Relaxed structures from a DFT study of N on O's site next to a vacancy of O in ZrSiO4 (I41/amd)

They can include metastable forms, forms that only their symmetry keeps from distorting, and reference structures, such as a clean host or a free molecule. Many lattices were held, and may come from another functional. Learned potentials proposed many of the starting structures, and made any amorphous part.

A supercell with the defect (1 N, 118 O, 30 Si and 30 Zr atoms, charge +3), relaxed in r2SCAN:
179
Lattice="-9.9342 3.3114 -8.982 3.3114 9.9342 8.982 9.9342 -3.3114 -8.982" pbc="T T T"
O -0.085 0.379 -16.819
Si -0.012 1.612 -15.767
O -1.227 1.639 -14.679
O 1.208 1.59 -14.685
Zr -3.326 1.783 -14.2
O 3.248 -0.437 -13.812
O -0.008 3.724 -13.059
Zr 0 1.574 -12.856
O -4.501 1.729 -12.291
O -2.043 1.742 -12.29
O 2.05 1.683 -12.312
O 2.083 4.957 -11.66
Zr 0.005 5.137 -11.288
Zr 6.614 -1.623 -11.228
Si -3.276 1.692 -11.221
Si 3.278 1.655 -11.238
O 0.009 0.583 -10.884
O -6.621 2.869 -10.799
O 3.3 0.438 -10.162
O 3.254 2.869 -10.156
O 3.322 7.054 -10.197
O -3.244 2.887 -10.12
O -0.009 3.15 -10.086
Si 6.63 1.687 -9.733
Zr 3.326 4.949 -9.743
Zr -3.316 4.993 -9.718
Si 0.003 1.563 -9.621
O 5.401 -1.587 -9.32
O 7.841 -1.582 -9.312
O -5.404 4.943 -9.302
O 5.411 4.983 -9.322
O -1.235 5.135 -9.259
O 1.25 5.114 -9.279
O 5.404 1.692 -8.67
Si 0.004 4.258 -8.734
O -1.224 1.468 -8.577
O 1.23 1.483 -8.577
O 1.199 8.261 -8.54
Zr 3.376 8.245 -8.376
Si 6.62 -1.523 -8.258
Zr 3.332 1.64 -8.223
Zr -3.316 1.65 -8.219
Si -6.624 4.945 -8.234
O 3.331 -0.442 -7.808
O 3.292 3.741 -7.828
O -3.248 3.754 -7.798
O -3.345 6.207 -7.811
O 3.303 6.19 -7.835
O 6.616 -0.342 -7.157
O -6.628 3.725 -7.159
O 0.013 3.722 -7.226
O 6.638 3.791 -7.171
O 6.614 6.218 -7.178
O -6.61 6.155 -7.149
Si 3.296 4.965 -6.76
Zr -0.154 8.551 -6.798
Zr 0.004 1.54 -6.686
Zr 6.625 1.726 -6.734
Si -3.255 4.988 -6.742
O 4.188 8.242 -6.377
O 2.092 1.646 -6.287
O 8.71 1.62 -6.289
O -4.555 1.672 -6.298
O -2.1 1.654 -6.292
O 4.537 1.666 -6.313
O -4.552 8.291 -6.322
O -2.115 8.263 -6.306
O 1.628 7.785 -5.813
O -4.469 4.948 -5.652
O 2.05 4.963 -5.71
O 4.504 4.965 -5.67
O 8.704 4.995 -5.664
O -1.977 5.071 -5.729
Zr -6.596 4.964 -5.255
Zr 6.611 4.993 -5.25
Si 3.323 1.644 -5.234
Si 9.924 1.608 -5.214
Si -3.324 1.681 -5.231
Zr 0.043 4.814 -5.177
Si -3.352 8.283 -5.239
N 0.385 7.165 -5.111
Si 3.173 8.134 -5.143
O -0.001 0.389 -4.797
O 6.628 0.504 -4.804
O 0.004 2.813 -4.807
O 6.623 2.927 -4.808
O -6.623 7.033 -4.816
O 6.546 7.085 -4.831
O -0.032 9.623 -4.813
O 3.329 0.43 -4.157
O -3.287 2.909 -4.17
O 3.317 2.861 -4.159
O 9.929 2.878 -4.183
O -3.341 7.057 -4.183
O 3.197 9.435 -4.19
O -3.31 9.5 -4.171
O 3.378 6.991 -4.051
Zr 9.933 5.024 -3.77
Si 0.068 8.364 -3.791
Si 0.002 1.596 -3.717
Si 6.628 1.716 -3.727
Zr 3.341 4.911 -3.712
Zr -3.321 4.989 -3.733
Si -6.623 8.252 -3.743
Si 6.589 8.292 -3.737
O -1.178 5.03 -3.355
O 1.23 4.917 -3.318
O -5.427 4.959 -3.326
O 5.409 4.973 -3.316
O 7.853 5.01 -3.315
O -1.19 8.187 -2.787
O -1.224 1.643 -2.665
O 1.224 1.639 -2.66
O 5.415 1.682 -2.651
O 7.859 1.704 -2.664
O -5.402 8.256 -2.674
O 1.249 8.339 -2.679
O 5.38 8.319 -2.654
O 7.828 8.284 -2.688
Zr -3.302 8.284 -2.272
Zr 3.321 1.636 -2.237
Si 0.013 4.981 -2.234
Si 6.631 4.991 -2.247
Zr 3.319 8.255 -2.192
O 3.31 3.732 -1.813
O -3.296 3.78 -1.832
O 9.97 3.818 -1.84
O -3.305 6.204 -1.84
O 3.284 6.179 -1.776
O 9.98 6.229 -1.773
O -3.282 10.369 -1.827
O -0.027 3.753 -1.178
O 6.624 3.773 -1.171
O 0.04 6.2 -1.173
O 6.605 6.208 -1.171
O -0.003 10.374 -1.203
Zr -0.005 1.667 -0.762
Zr -0.001 8.284 -0.76
Si -3.279 11.584 -0.752
Si 3.283 4.942 -0.73
Si 9.963 4.998 -0.724
Zr 6.625 8.296 -0.743
O -2.083 8.295 -0.363
O 2.083 1.634 -0.314
O 2.096 8.307 -0.324
O 4.521 8.294 -0.312
O 2.07 4.92 0.345
O 4.508 4.943 0.332
O -2.087 5.008 0.324
O 8.714 4.974 0.33
O -4.507 11.588 0.329
O -2.081 11.595 0.339
Zr 6.56 4.97 0.727
Si -3.3 8.31 0.725
Zr -0.01 4.96 0.765
Si 3.304 8.244 0.764
O 0.007 2.845 1.151
O -0.003 7.052 1.174
O 6.649 7.053 1.175
O -0.025 9.493 1.158
O 3.289 7.011 1.81
O 9.927 7.195 1.815
O 3.313 9.431 1.87
Si -0.013 8.278 2.239
Si 6.63 8.274 2.248
Zr 3.288 4.933 2.253
Zr -3.313 11.594 2.261
O 1.207 4.905 2.698
O 1.205 8.286 3.316
O 5.41 8.261 3.315
O 7.853 8.292 3.324
Zr 3.314 8.221 3.736
O 3.303 6.155 4.163
O -0.02 10.401 4.832
Zr 6.638 8.282 5.238
O 2.088 8.265 5.637
O 4.545 8.258 5.639
Si 3.317 8.271 6.686
O 3.311 9.484 7.77
